gas-phase reaction Al(CH3)3 + SiH(OSiH3)3 → AlH(CH3)2 + Si(CH3)(OSiH3)3, second reactant: a molecular model of a hydride; surface modeled: silica; transition-state theory with Eckart tunneling on ωB97M-V//ωB97X-D3(BJ) (remark: not checked against measurements); log10 of the rate constant in cm³ molecule⁻¹ s⁻¹ (100 °C, high-pressure limit) -27.8; log10 of the rate constant in cm³ molecule⁻¹ s⁻¹ (200 °C, high-pressure limit) -25.3; log10 of the rate constant in cm³ molecule⁻¹ s⁻¹ (300 °C, high-pressure limit) -23.6; log10 of the rate constant in cm³ molecule⁻¹ s⁻¹ (400 °C, high-pressure limit) -22.4
the gas-phase protolysis WCl6 + N2H4 → W(NH2NH)Cl5 + HCl; transition-state theory with Eckart tunneling on PBE0-D3(BJ)//ωB97X-D3(BJ) (remark: the same calculation in ωB97M-V missed its lab check on rates); log10 of the rate constant in cm³ molecule⁻¹ s⁻¹ (100 °C, high-pressure limit) -19.6; log10 of the rate constant in cm³ molecule⁻¹ s⁻¹ (200 °C, high-pressure limit) -18.4; log10 of the rate constant in cm³ molecule⁻¹ s⁻¹ (300 °C, high-pressure limit) -17.5; log10 of the rate constant in cm³ molecule⁻¹ s⁻¹ (400 °C, high-pressure limit) -16.9
gas-phase reaction Ru(C2H5)Cp(CO)2 + cyclo[OSiH2OSiH2OSiH2OSiH2] → Ru(OSiH2OSiH2OSiH2OSiH2CH2CH3)Cp(CO)2, second reactant: a molecular model of a siloxane ring of four Si; surface modeled: silica; transition-state theory with Eckart tunneling on PBE0-D3(BJ)//ωB97X-D3(BJ) (remark: not checked against measurements; part of the path wasn't followed, so the barrier may be higher); log10 of the rate constant in cm³ molecule⁻¹ s⁻¹ (100 °C, high-pressure limit) -50.7; log10 of the rate constant in cm³ molecule⁻¹ s⁻¹ (200 °C, high-pressure limit) -43.5; log10 of the rate constant in cm³ molecule⁻¹ s⁻¹ (300 °C, high-pressure limit) -38.8; log10 of the rate constant in cm³ molecule⁻¹ s⁻¹ (400 °C, high-pressure limit) -35.4
the gas-phase reaction CH3CH2SH + Si(CH3)(OSiH3)3 → CH4 + Si(OSiH3)3(SCH2CH3), second reactant: a molecular model of a methyl; surface modeled: a low-k organosilicate; transition-state theory with Eckart tunneling on ωB97M-V//ωB97X-D3(BJ) (remark: not checked against measurements); log10 of the rate constant in cm³ molecule⁻¹ s⁻¹ (100 °C, high-pressure limit) -48.6; log10 of the rate constant in cm³ molecule⁻¹ s⁻¹ (200 °C, high-pressure limit) -41.9; log10 of the rate constant in cm³ molecule⁻¹ s⁻¹ (300 °C, high-pressure limit) -37.4; log10 of the rate constant in cm³ molecule⁻¹ s⁻¹ (400 °C, high-pressure limit) -34.2
gas-phase protolysis Pt(MeCp)(CH3)3 + HCOOH → Pt(HCOO)(MeCp)(CH3)2 + CH4; transition-state theory with Eckart tunneling on ωB97M-V//ωB97X-D3(BJ) (remark: this method missed its lab check on rates); log10 of the rate constant in cm³ molecule⁻¹ s⁻¹ (100 °C, high-pressure limit) -35.9; log10 of the rate constant in cm³ molecule⁻¹ s⁻¹ (200 °C, high-pressure limit) -31.6; log10 of the rate constant in cm³ molecule⁻¹ s⁻¹ (300 °C, high-pressure limit) -28.7; log10 of the rate constant in cm³ molecule⁻¹ s⁻¹ (400 °C, high-pressure limit) -26.6
reaction of Hf(CH3O)4 with Si2H6 to form Hf(CH3O)3(SiH3) and SiH3OCH3 in the gas phase; transition-state theory with Eckart tunneling on PW6B95-D3(BJ)//ωB97X-D3(BJ) (remark: not checked against measurements); log10 of the rate constant in cm³ molecule⁻¹ s⁻¹ (100 °C, high-pressure limit) -25.7; log10 of the rate constant in cm³ molecule⁻¹ s⁻¹ (200 °C, high-pressure limit) -23.4; log10 of the rate constant in cm³ molecule⁻¹ s⁻¹ (300 °C, high-pressure limit) -21.8; log10 of the rate constant in cm³ molecule⁻¹ s⁻¹ (400 °C, high-pressure limit) -20.6
gas-phase protolytic ligand exchange between TiBr4 and (CH3)2NNH2 forming Ti(CH3N(CH3)NH)Br3 and HBr; transition-state theory with Eckart tunneling on r2SCAN-D4//ωB97X-D3(BJ) (remark: the same calculation in ωB97M-V missed its lab check on rates); log10 of the rate constant in cm³ molecule⁻¹ s⁻¹ (100 °C, high-pressure limit) -15.4; log10 of the rate constant in cm³ molecule⁻¹ s⁻¹ (200 °C, high-pressure limit) -15.4; log10 of the rate constant in cm³ molecule⁻¹ s⁻¹ (300 °C, high-pressure limit) -15.3; log10 of the rate constant in cm³ molecule⁻¹ s⁻¹ (400 °C, high-pressure limit) -15.3
the gas-phase ligand exchange RhCl(CO)2 + SiH2Cl2 → RhH(CO)2 + SiHCl3; transition-state theory with Eckart tunneling on ωB97M-V//ωB97X-D3(BJ) (remark: not checked against measurements; overstated, as the saddle lies below the reactants); log10 of the rate constant in cm³ molecule⁻¹ s⁻¹ (100 °C, high-pressure limit) -9.6; log10 of the rate constant in cm³ molecule⁻¹ s⁻¹ (200 °C, high-pressure limit) -9.9; log10 of the rate constant in cm³ molecule⁻¹ s⁻¹ (300 °C, high-pressure limit) -10.6; log10 of the rate constant in cm³ molecule⁻¹ s⁻¹ (400 °C, high-pressure limit) -11.2
gas-phase reaction Si(CH3)3(N(CH3)2) + SiH3OH → Si(CH3)3(OSiH3) + HN(CH3)2, second reactant: a molecular model of a lone silanol, in its smallest model; surface modeled: silica; transition-state theory with Eckart tunneling on ωB97M-V//ωB97X-D3(BJ) (remark: not checked against measurements); log10 of the rate constant in cm³ molecule⁻¹ s⁻¹ (100 °C, high-pressure limit) -21.8; log10 of the rate constant in cm³ molecule⁻¹ s⁻¹ (200 °C, high-pressure limit) -20.5; log10 of the rate constant in cm³ molecule⁻¹ s⁻¹ (300 °C, high-pressure limit) -19.7; log10 of the rate constant in cm³ molecule⁻¹ s⁻¹ (400 °C, high-pressure limit) -19.1
gas-phase reaction NH3 + SiH(NH2)3 → H2 + Si(NH2)4, second reactant: a molecular model of a hydride on nitride; surface modeled: silicon nitride; transition-state theory with Eckart tunneling on PBE0-D3(BJ)//ωB97X-D3(BJ) (remark: not checked against measurements); log10 of the rate constant in cm³ molecule⁻¹ s⁻¹ (100 °C, high-pressure limit) -31.4; log10 of the rate constant in cm³ molecule⁻¹ s⁻¹ (200 °C, high-pressure limit) -27.9; log10 of the rate constant in cm³ molecule⁻¹ s⁻¹ (300 °C, high-pressure limit) -25.5; log10 of the rate constant in cm³ molecule⁻¹ s⁻¹ (400 °C, high-pressure limit) -23.8
gas-phase reaction WCl5 + Si(OH)(OSiH3)3 → W(OSi(OSiH3)3)Cl4 + HCl, second reactant: a molecular model of a lone silanol; surface modeled: silica; transition-state theory with Eckart tunneling on ωB97M-V//ωB97X-D3(BJ) (remark: not checked against measurements; overstated, as the saddle lies below the reactants; strong spin-orbit coupling is left out); log10 of the rate constant in cm³ molecule⁻¹ s⁻¹ (100 °C, high-pressure limit) -15.0; log10 of the rate constant in cm³ molecule⁻¹ s⁻¹ (200 °C, high-pressure limit) -15.4; log10 of the rate constant in cm³ molecule⁻¹ s⁻¹ (300 °C, high-pressure limit) -15.6; log10 of the rate constant in cm³ molecule⁻¹ s⁻¹ (400 °C, high-pressure limit) -15.7
the gas-phase oxidative addition Co(CH2CHCH2)(CO)2 + HCl → CoH(CH2CHCH2)Cl(CO)2; transition-state theory with Eckart tunneling on PBE0-D3(BJ)//ωB97X-D3(BJ) (remark: the same calculation in ωB97M-V missed its lab check on rates; may be far slower at low pressure); log10 of the rate constant in cm³ molecule⁻¹ s⁻¹ (100 °C, high-pressure limit) -18.6; log10 of the rate constant in cm³ molecule⁻¹ s⁻¹ (200 °C, high-pressure limit) -17.4; log10 of the rate constant in cm³ molecule⁻¹ s⁻¹ (300 °C, high-pressure limit) -16.7; log10 of the rate constant in cm³ molecule⁻¹ s⁻¹ (400 °C, high-pressure limit) -16.1